First-principles data

transition-state theory on HSE06-D3(BJ)//r2SCAN+rVV10 predicts that the reaction (O)2Si(OEt)2* + H2O → (O)2Si(OH)(OEt)* + EtOH (co-reactant's ligand exchange; following O-H* + Si(OEt)4 → O-Si(OEt)3* + EtOH and then O-H* + O-Si(OEt)3* → (O)2Si(OEt)2* + EtOH; the grafted Si is bonded to two O of the surface) on a-SiO2 (4.1 OH/nm²) (1.45 nm² cell) (remark: r2SCAN+rVV10 missed its lab check on barriers; one patch of a glass that a learned potential made) has a log10 of the reaction rate per free site (s⁻¹) from the gas phase at 1 Torr and 100 °C of -9.8, a log10 of the reaction rate per free site (s⁻¹) from the gas phase at 1 Torr and 200 °C of -7.6, a log10 of the reaction rate per free site (s⁻¹) from the gas phase at 1 Torr and 300 °C of -6.2, a log10 of the reaction rate per free site (s⁻¹) from the gas phase at 1 Torr and 400 °C of -5.2, a log10 of the rate constant (s⁻¹) for reaction from the adsorbed state at 100 °C of -5.3 and a log10 of the rate constant (s⁻¹) for reaction from the adsorbed state at 200 °C of -2.1.

transition-state theory on RPBE//r2SCAN+rVV10 gives the reaction GeH3SiH3(g) + H* → GeH3* + SiH4(g) (exchange with a surface group; the molecule's Ge atom gives one of its own H atoms to the leaving group, and takes the surface's) at a surface Ge atom on H-terminated Ge(111) (1.25 nm² cell) (remark: not checked against measurements) a log10 of the reaction rate per free site in s⁻¹ from the gas at 1 Torr and 300 °C of -11.2, a log10 of the reaction rate per free site in s⁻¹ from the gas at 1 Torr and 400 °C of -9.0 and a log10 of the reaction rate per free site in s⁻¹ from the gas at 1 Torr and 500 °C of -7.4.